With DFT (PBEsol), we obtain for bcc Mo Σ3 (112)[1-10] symmetric tilt grain boundary containing Ru solute (1 solute atom per 0.73 nm²) (remark: only its sign in r2SCAN was checked against measurements) a Rice-Wang embrittlement energy per solute atom, signed negative for embrittlers and positive for cohesion enhancers, solute at its lowest-energy site on either fracture surface of -0.25 eV.